Simulation summary

When aqueous Cl⁻ association ([TeCl4(H2O)2] + Cl⁻ = [TeCl5]⁻ + 2 H2O) is calculated with PBE0-D3(BJ)/SMD//B3LYP-D4 with no outer waters (remark: the same calculation in ωB97M-V/SMD missed its lab check; the method's mean absolute error on like measurements is 8.8 log units), the log10 of the binding constant at 25 °C is 12.4.

We ran ωB97M-V/SMD//B3LYP-D4 with no outer waters on [Fe(H2O)6]³⁺ + C2H3N3 ⇌ [Fe(C2H3N3)(H2O)5]³⁺ + H2O in water (ligand, in any protonation state: 1,2,3-triazole) (remark: this method missed its lab check; the method's mean absolute error on like measurements is 8.1 log units) and found that its log10 of the binding constant at 25 °C is 1.1 and its standard Gibbs energy of reaction at 25 °C is -6.5 kJ/mol.

When the aqueous equilibrium [Ga(C3H4N2)(H2O)5]³⁺ + C3H4N2 ⇌ [Ga(C3H4N2)2(H2O)4]³⁺ + H2O (ligand, in any protonation state: imidazole) is calculated with ωB97M-V/SMD//B3LYP-D4 with 12 explicit outer waters (remark: this method missed its lab check; the method's mean absolute error on like measurements is 1.8 log units), the log10 of the binding constant at 25 °C is 3.8 and the standard Gibbs energy of reaction at 25 °C is -21.7 kJ/mol.

We ran r2SCAN-D4/SMD//B3LYP-D4 with 12 explicit outer waters on the addition of one CHN4⁻ ligand to [Cu(H2O)4]⁺ in water to form neutral [Cu(CHN4)(H2O)2] with loss of 2 H2O (ligand, in any protonation state: tetrazolate) (remark: the same calculation in ωB97M-V/SMD missed its lab check; the method's mean absolute error on like measurements is 1.9 log units) and found that its log10 of the binding constant at 25 °C is 6.4.

When the reaction [Cu(H2O)4]⁺ + H2NSO3⁻ ⇌ [Cu(H2NSO3)(H2O)3] + H2O in water (ligand, in any protonation state: sulfamate) is calculated with PBE0-D3(BJ)/SMD//B3LYP-D4 with no outer waters (remark: the same calculation in ωB97M-V/SMD missed its lab check; the method's mean absolute error on like measurements is 8.8 log units), the log10 of the binding constant at 25 °C is 4.2.

We ran PBE0-D3(BJ)/SMD//B3LYP-D4 with 12 explicit outer waters on the aqueous equilibrium [Ag(NH2OH)(H2O)2]⁺ + NH2OH ⇌ [Ag(NH2OH)2(H2O)2]⁺ (ligand, in any protonation state: hydroxylamine) (remark: the same calculation in ωB97M-V/SMD missed its lab check; the method's mean absolute error on like measurements is 2.2 log units) and found that its log10 of the binding constant at 25 °C is 2.0.

We ran LC-ωPBE-D3(BJ)/SMD//B3LYP-D4 with no outer waters on [Ru(H2O)6]²⁺ + C3H2O4²⁻ = [Ru(C3H2O4)(H2O)4] + 2 H2O (aqueous) (ligand, in any protonation state: malonate) (remark: the same calculation in ωB97M-V/SMD missed its lab check; the method's mean absolute error on like measurements is 8.8 log units) and found that its log10 of the binding constant at 25 °C is 15.9.

When the conversion of [ScCl(H2O)7]²⁺ to [ScCl2(H2O)5]⁺ in water by uptake of one Cl⁻ ion and loss of 2 H2O is calculated with ωB97M-V/SMD//B3LYP-D4 with no outer waters (remark: this method missed its lab check; the method's mean absolute error on like measurements is 8.1 log units), the log10 of the binding constant at 25 °C is 8.4 and the standard Gibbs energy of reaction at 25 °C is -48.1 kJ/mol.

We ran PBE0-D3(BJ)/SMD//B3LYP-D4 with no outer waters on the conversion of [ZrCl2(H2O)6]²⁺ to [ZrCl3(H2O)4]⁺ in water by uptake of one Cl⁻ ion and loss of 2 H2O (remark: the same calculation in ωB97M-V/SMD missed its lab check; the method's mean absolute error on like measurements is 8.8 log units) and found that its log10 of the binding constant at 25 °C is 11.7.

When the reaction [Ru(H2O)6]³⁺ + C3H5NO2S²⁻ ⇌ [Ru(C3H5NO2S)(H2O)3]⁺ + 3 H2O in aqueous solution (ligand, in any protonation state: L-cysteinate) is calculated with PBE0-D3(BJ)/SMD//B3LYP-D4 with 12 explicit outer waters (remark: the same calculation in ωB97M-V/SMD missed its lab check; the method's mean absolute error on like measurements is 2.2 log units), the log10 of the binding constant at 25 °C is 32.3.

When the reaction [Sc(H2O)7]³⁺ + C2O4²⁻ ⇌ [Sc(C2O4)(H2O)5]⁺ + 2 H2O in aqueous solution (ligand, in any protonation state: oxalate) is calculated with PBE0-D3(BJ)/SMD//B3LYP-D4 with 12 explicit outer waters (remark: the same calculation in ωB97M-V/SMD missed its lab check; the method's mean absolute error on like measurements is 2.2 log units), the log10 of the binding constant at 25 °C is 14.2.

When the aqueous equilibrium [In(H2O)6]³⁺ + I⁻ ⇌ [InI(H2O)5]²⁺ + H2O is calculated with DLPNO-CCSD(T)/CBS//B3LYP-D4 plus ωB97M-V/SMD solvation with no outer waters (remark: the same calculation in ωB97M-V/SMD missed its lab check; the method's mean absolute error on like measurements is 9.5 log units), the log10 of the binding constant at 25 °C is 9.7.

When the aqueous equilibrium [Ga(H2O)6]³⁺ + C5H5N ⇌ [Ga(C5H5N)(H2O)5]³⁺ + H2O (ligand, in any protonation state: pyridine) is calculated with PBE0-D3(BJ)/SMD//B3LYP-D4 with 12 explicit outer waters (remark: the same calculation in ωB97M-V/SMD missed its lab check; the method's mean absolute error on like measurements is 2.2 log units), the log10 of the binding constant at 25 °C is 4.3.

We ran PBE0-D3(BJ)/SMD//B3LYP-D4 with no outer waters on [Ru(NH3)5(H2O)]²⁺(aq) + NH3(aq) ⇌ [Ru(NH3)6]²⁺(aq) + H2O (remark: the same calculation in ωB97M-V/SMD missed its lab check; the method's mean absolute error on like measurements is 8.8 log units) and found that its log10 of the binding constant at 25 °C is 7.3.

When the aqueous equilibrium [Ni(H2O)6]²⁺ + SO3²⁻ ⇌ [Ni(SO3)(H2O)5] + H2O (ligand, in any protonation state: sulfite) is calculated with r2SCAN-D4/SMD//B3LYP-D4 with no outer waters (remark: the same calculation in ωB97M-V/SMD missed its lab check; the method's mean absolute error on like measurements is 8.8 log units), the log10 of the binding constant at 25 °C is 18.8.

When [Ru(NH3)(H2O)5]³⁺ + NH3 ⇌ [Ru(NH3)2(H2O)4]³⁺ + H2O in water is calculated with LC-ωPBE-D3(BJ)/SMD//B3LYP-D4 with no outer waters (remark: the same calculation in ωB97M-V/SMD missed its lab check; the method's mean absolute error on like measurements is 8.8 log units), the log10 of the binding constant at 25 °C is 12.3.